DFT results

monoclinic LaBi3In4O12 (space group No. 6)
functional: revTPSS
remark: doubtful: it includes the strain energy of another functional's geometry
energy of mixing from LaInO3 and BiInO3 in the Pnma structure: 1.381 meV/atom